Computed values

orthorhombic perovskite SrTcO3 (Pnma, orthorhombic), gap: HSE06, wavelength: 355, period: 100, width: 30, height: 150; r2SCAN with the gap of HSE06, with independent particles; real part of the film's complex refractive index at 355 nm: 3.42; extinction coefficient k of the film at 355 nm: 1.74